First-principles data

[PBE] GeO2 in P6422: formation energy from the elements = -1.5 eV per atom; vs experiment: GeO2 (phase not stated): formation enthalpy -580 kJ/mol (298 K)
[LDA] Pb2HfTiO6 in I4/m (remark: doubtful: it includes the strain energy of another functional's geometry): formation energy from the elements = -2.7 eV per atom
[r2SCAN+rVV10] K2SeBr3Cl3 in R-3m (remark: doubtful: it includes the strain energy of another functional's geometry): formation energy from the elements = -1.3 eV per atom
[rVV10] ScGe2SbS5 in P3m1, sheet, 1-layer: formation energy from the elements = -0.8 eV per atom
[r2SCAN+rVV10] ordered Ge0.5Si0.5O2 in I4_1md: formation energy from the elements = -2.4 eV per atom
[LDA] Bi4S3Te3 in C2/m, sheet, 1 layer: formation energy from the elements = -0.2 eV per atom
[PBE] LaRhSn in P-62m: formation energy from the elements = -0.8 eV per atom
[PBEsol] TiNbAl4 in Amm2 (remark: doubtful: it includes the strain energy of another functional's geometry): formation energy from the elements = -0.3 eV per atom
[r2SCAN] Sn2Si2SSe7 in P1: formation energy from the elements = -0.5 eV per atom
[vdW-DF-C09] LuVS6 in Pm: formation energy from the elements = -1.1 eV per atom
[PBE] In2Ga4PSb3As2 in Pm: formation energy from the elements = -0.2 eV per atom
[LDA] orthorhombic molybdenum digermanide (remark: doubtful: it includes the strain energy of another functional's geometry): formation energy from the elements = -0.2 eV per atom
[r2SCAN] SnGe2S6 in C2: formation energy from the elements = -0.3 eV per atom
[PBE] ScGaO3 in R32 (remark: doubtful: it includes the strain energy of another functional's geometry): formation energy from the elements = -2.6 eV per atom
[r2SCAN+D3(BJ)] AgInSn in P3m1 (remark: doubtful: it includes the strain energy of another functional's geometry): formation energy from the elements = 0.1 eV per atom
[PET-OMAD-S (machine-learned potential)] GeSi3C3Sn in P3m1: formation energy from the elements = 0.3 eV per atom